Simulation summary

hexagonal Ti₂GaN in P6₃/mmc, Cd atom occupying a Ga lattice site, 1/8 substitution by r2SCAN meta-GGA => lattice constant a 3.006 Å, lattice constant c 13.36 Å, mean distance from the doped site to its 12 nearest neighbours 2.923 Å, change in volume per atom 1.310 %
SrTiIr in P4/nmm by DFT-LDA (remark: doubtful: it includes the strain energy of another functional's geometry) => formation energy -0.48 eV/atom
tetragonal Mg₄AlSn in P4/mmm by mTASK => density of states within about 0.4 eV of the Fermi level 0.311 states/eV per atom
monoclinic Cs₂SrSn₂Se₄ in C2/m by HSE06 hybrid DFT => electron effective mass 0.35 m_e
BeZn2SSe2 in Imm2, (100) surface, 5.7 Å film by HSE06 hybrid DFT => theoretical band gap 2.82 eV
PtTe, (101) film, about 14 Å thick, with S for the outermost Te by HSE06 hybrid DFT => ionization potential 5.72 eV
trigonal In₈Te₃Se₄S in P3m1, neutral antisite S on the Te sublattice (site 2 of 3), relative to the pure elements, supercell of 48 atoms by r²SCAN+D3(BJ) => formation energy -0.75 eV
Ti10Sn7 in P-31m by TM => density of states within about 0.4 eV of the Fermi level 0.877 states/eV per atom